{"formula": "Hf2VC", "sg": "P63/mmc", "xc": "r2SCAN+D3(BJ)", "DOS within ~0.2 eV of EF [states/eV per atom]": 0.765, "spin polarization near the Fermi level [%]": 23.64, "maximum spin magnetic moment on a single atom [Bohr magnetons]": 1.790}
{"formula": "As2Ba2MnO2Zn2", "sg": "I4/mmm, tetragonal", "xc": "r2SCAN+rVV10", "net magnetization [μ_B/atom]": 0.54}
{"formula": "TaW5", "sg": "Cmmm, orthorhombic", "xc": "MS1", "DOS within ~0.2 eV of EF [states/eV per atom]": 0.359}
{"formula": "CsLuTe2", "sg": "R-3m", "xc": "PET-OMAD-S+D3(BJ) (machine-learned potential)", "remark": "without LO-TO splitting", "highest phonon wavenumber at q = 0 (without LO–TO splitting) [1/cm]": 138}
{"formula": "Hf2W3", "sg": "R-3m, rhombohedral", "xc": "AM05", "DOS within ~0.2 eV of EF [states/eV per atom]": 0.928}
{"formula": "CuPd2Sn", "sg": "I4/mmm, tetragonal", "xc": "DFT-LDA", "calculated band gap [eV]": 0.00}
{"formula": "Sc2PdAg", "sg": "Fm-3m", "xc": "DFT (PBEsol)", "compression modulus [GPa]": 108}
{"formula": "Cd3Nd", "sg": "Fm-3m, cubic", "xc": "MACE-MPA-0 (machine-learned potential)", "remark": "not the ground state", "ΔEf [eV atom⁻¹]": -0.32}
{"formula": "ordered Mg0.5Zn0.5O", "sg": "P4/mmm, tetragonal", "case": "ε_[110] = -3%, uniaxial", "xc": "r2SCAN meta-GGA", "a [Å]": 2.972, "c lattice constant [Å]": 4.277, "crystal density [g cm⁻³]": 5.354, "average nearest-neighbour interatomic distance [Å]": 2.058, "minimum first-shell coordination distance d_min of O [Å]": 2.058, "first-shell O bond distance (max.) [Å]": 2.144}
{"formula": "KAgO2", "sg": "C2/c", "case": "+1.5% biaxial strain in the (001) plane", "xc": "DFT (PBEsol)", "calculated band gap [eV]": 1.29}
{"formula": "AuBa2", "sg": "P-3m1, trigonal", "xc": "HISS+SOC", "remark": "without LO-TO splitting", "highest phonon wavenumber at q = 0 (without LO–TO splitting) [1/cm]": 84}
{"formula": "AgAl2KS4", "sg": "I-42m, tetragonal", "xc": "r2SCAN meta-GGA", "static dielectric constant κ": 7.5}
{"formula": "TlTeS", "sg": "P1", "case": "+2.25% biaxial strain in the (001) plane", "xc": "MS1", "volume [Å^3/atom]": 33.6}
{"formula": "AgAsKRb", "sg": "P2_1/m, monoclinic", "xc": "N12", "volume [Å^3/atom]": 31.3}
{"formula": "LaCu2Zn3", "sg": "P6/mmm", "xc": "SevenNet-l3i5 (machine-learned potential)", "remark": "without LO-TO splitting", "highest phonon wavenumber at q = 0 (without LO–TO splitting) [1/cm]": 209}
{"formula": "Bi2FO4Sc", "sg": "C2/m, monoclinic", "case": "constrained to the Bi2TlO4F lattice", "xc": "r2SCAN meta-GGA", "remark": "without LO-TO splitting", "highest phonon wavenumber at q = 0 (without LO–TO splitting) [1/cm]": 501}